First-principles data

| Crystal | Symmetry | Case | Method | Result |
|---|---|---|---|---|
| Zn11Ga6Ti6O32 | R-3m | - | HSE06 hybrid DFT | total magnetic moment per atom 0.00 μB/atom |
| NaCu3Ti2Ta2O12 | Pn-3, no. 201 | point defect Vac(O)^{×}, O-rich regime | r2SCAN meta-GGA | formation enthalpy 4.25 eV |
| Zn2(NH2)F3 | P21, no. 4 | - | HSE06 hybrid DFT | ΔH_f -1.56 eV atom⁻¹ |
| MgMoS4 | C2/m | (001) surface | r2SCAN+rVV10 | IE (semilocal DFT) 6.60 eV; semi-local DFT electron affinity (EA) 5.55 eV |
| CaLu2Rh2GeSi2 | Cmcm, no. 63 | - | r2SCAN meta-GGA | B_0 99 GPa |
| FeRuAl4 | F222 | - | r2SCAN meta-GGA | largest atomic magnetic moment 1.32 Bohr magnetons; μ_0M_s 0.00 T; energy of the lowest non-ferromagnetic order relative to the ferromagnetic state -38 meV per magnetic atom |
| Ca4YO5 | I4/mmm | - | r2SCAN meta-GGA | B_0 126 GPa |
| InAl2P3 | Cmc21, no. 36 | point defect H(i) | r2SCAN+rVV10, against HSE06's band edges | donor level below the CBM 1.23 eV; acceptor ionization energy 1.31 eV; deepest defect transition level, from the nearer of the VBM and CBM 1.23 eV; formation energy of interstitial H⁺ with the Fermi level at the valence band maximum 0.74 eV |